1. trigonal GaSF [P3m1], atomically thin sheet, layer number N = 1: HSE06+D3(BJ) (remark: doubtful) electron affinity 2.99 eV
2. orthorhombic Ge₅Si₃C₂(010) surface [Imm2], 3.6 Å thin film: DFT (r2SCAN) surface energy 0.86 J/m2